Simulation summary

SbBO₃ in P1̄, two-dimensional (2D) nanosheet, 2-layer slab by HSE03 → calculated band gap 4.1 eV
Ga₃Pd₄Ca₂Si in P4̄m2 by MACE-MPA-0 (machine-learned potential) (remark: doubtful: it relaxed to a cell whose proportions differ from the given one's by over 8%) → E_f -0.7 eV per atom
BiInAg(110) in F4̄3m, thickness t = 7.2 Å by r²SCAN → nearest-neighbor distance averaged over all atoms 2.894 Å, slab thickness between the outermost nuclei 5.158 Å, separation of the closest pair of atoms 2.795 Å
Au₆Pd₂Hf(100) in C2/m, thickness t = 11.7 Å by r²SCAN → E_vac − EF 4.6 eV
Sn₃In₈(110) in C2/m, thickness t = 4.3 Å by PBEsol → surface energy σ 0.5 J m-2
La₄PSb₂As in Cmmm by r²SCAN → E_f -1.6 eV per atom
TlBaAs in P3m1, Cd on the Tl site, 1-in-9 replacement by r²SCAN+D3(BJ) → total spin moment per cell 1 μB, largest single-site spin moment (m_max) 0.149 μB
Ga₄Fe in Im3̄m by PBEsol → electronic DOS in a window of about ±0.4 eV centered on the Fermi energy 0.529 states/eV per atom, spin polarization near EF 17.48 %, largest single-site spin moment (m_max) 1.346 μB